{"formula": "tantalum mononitride", "sg": "No. 187", "case": "bound H–vacancy pair, with the vacancy on the N site,, H adjacent to 6 Ta and 2 N", "xc": "r²SCAN", "d_min(H-Ta) [Å]": 2.24, "d_min(H-N) [Å]": 2.89, "H offset from the closest perfect-lattice N position (a vacancy) [Å]": 0.00}
{"formula": "ditantalum nitride", "sg": "No. 162", "case": "H interstitial migration, H surrounded by 4 Ta and 3 N at the rate-determining saddle point for three-dimensional diffusion", "xc": "r²SCAN", "d_min(H-Ta) [Å]": 1.80, "d_min(H-N) [Å]": 2.11, "shortest distance from H to any Ta site of the undistorted host lattice [Å]": 1.74, "H hop length [Å]": 2.71}